compound, case, functional, average N-Al bond length to the surface before the kick [Å], pre-kick Bader charge of the kicked N [e], mean Bader charge on the bonded Al neighbors before the kick [e]
"AlN(0001), with three F for every four top Al atoms", "recoil ejection of N from the surface, kick along the outward normal to the N atom, which has 4 N-Al bonds to the surface and lies 2.23 Å below the highest atom, 1.00 nm² cell at 0 K", r2SCAN, 1.94, -2.36, 2.42